MoAu3P2 (space group Pm) | r2SCAN+rVV10 | density 12.83 g/cm³ | energy relative to competing phases 40 meV/atom | cohesive energy per atom 4.34 eV atom⁻¹ | density of states at the Fermi level 0.23 per eV per atom
Co3Zn (331) (space group Fm-3m) | r2SCAN | electron work function 4.65 eV
V2MoO7 (space group P21/c) | r2SCAN+U+rVV10 | highest magnetic moment on any atom 0.80 μ_B | μ_0M_s 0.00 T | energy of the lowest non-ferromagnetic order relative to the ferromagnetic state -3 meV per magnetic atom
Sc2Zr4O8Se2S (space group P3m1) | r2SCAN+rVV10 | G-modulus 45 GPa | modulus of elasticity 116 GPa
TaPt2B (space group P-1) | r2SCAN | average volume per atom 13.3 Å³ per atom
Co3CuN (space group Pm-3m) | r2SCAN | density 8.19 g/cm³ | energy relative to competing phases 51 meV/atom | cohesive energy per atom 4.52 eV atom⁻¹ | density of states at the Fermi level 0.34 per eV per atom
Ba2ReO3N (space group I4mm) | r2SCAN | E_form -1.97 eV atom⁻¹
Ba2LuO5 (space group P-1) | r2SCAN (remark: the magnetic order is undecided) | net magnetic moment μ 0.06 μB per atom
SrBi2NiSe5 (space group P21/c) | r2SCAN | density 6.71 g/cm³ | energy relative to competing phases 65 meV/atom | cohesive energy per atom 3.41 eV atom⁻¹
Te2SO3 (space group P1) | r2SCAN+rVV10 | density 4.66 g/cm³ | energy relative to competing phases 57 meV/atom | cohesive energy per atom 3.62 eV atom⁻¹
CuZr2N3 (space group Immm) | r2SCAN | average volume per atom 12.1 Å³ per atom
Ruddlesden-Popper Ba3Zr2S7 (space group P42/mnm) | an optimally tuned hybrid (PBE-based) | tuned short-range exact-exchange mixing parameter 28.3 % | spread of the Wannier function used for tuning 2.69 Å²
Ba3B2 (space group P4/mbm) | r2SCAN | density 4.67 g/cm³ | cohesive energy per atom 3.46 eV atom⁻¹ | density of states at the Fermi level 0.55 per eV per atom
Sr6BiFe(BO3)6 (space group R-3) | r2SCAN+U | density 4.73 g/cm³ | energy relative to competing phases -12 meV/atom
Ga2Ge2Te (space group I41/amd) | r2SCAN | density 5.30 g/cm³ | energy relative to competing phases 21 meV/atom | cohesive energy per atom 3.32 eV atom⁻¹ | density of states at the Fermi level 0.00 per eV per atom
MnPoO3 (space group Pbca) | r2SCAN+U | bulk modulus B 96 GPa